Simulation summary

Task: estimate the r²SCAN result for AgMnSrP (P4/nmm).
Answer: CIE 1976 lightness 65, CIE 1976 a* coordinate 2, b* -2 and C* 3

Q: What does r²SCAN give for Zn3Au4Ba2Ge (P-4m2)?
A: The CIE 1976 lightness is 86, the CIE 1976 a* coordinate is 3, the b* is -1 and the C* is 3.